Crystal  Space group  Case  Method  Indium-115 quadrupole coupling constant eQV_zz/h [MHz]  Spin density integrated over the atom's Voronoi cell [electrons]
bixbyite indium oxide  Ia-3, #206  Mg-N pair (Mg_In–N_O), charge +2, spin 1, on the In site with 6 O at a mean 2.19 Å, about C1 symmetry, nucleus: In with 5 O at 2.09 to 2.19 Å and 1 N at 2.55 Å, 2.55 Å from the atom with the most spin  PBEsol on HSE06 geometries  264  0.021